[transition-state theory on r²SCAN+rVV10] Si(110):H (1 H per top Si), etch step (*Si)(*SiH)2SiH + NH3(g) → (*Si)(*SiH)SiH(NH2) + *SiH2 (NH3 breaking the Si-Si chain bond), in-plane cell area of 1.25 nm² (remark: this method missed its lab check on barriers): log10 of the reaction rate per free site in s⁻¹ from the gas phase at 1 Torr and 25 °C = -24.6, log10 of the reaction rate per free site in s⁻¹ from the gas phase at 1 Torr and 250 °C = -13.0, log10 of the reaction rate per free site in s⁻¹ from the gas phase at 1 Torr and 600 °C = -6.6, log10 of the rate constant in s⁻¹ for passage from the adsorbed state through the TS at 25 °C = -18.4